Compound, Symmetry, Case, Functional, Theoretical energy gap [eV]
rhombohedral LaYAl₂O₆, R32, -1% biaxial strain in the (0001) plane, HSE06@PBE, 6.58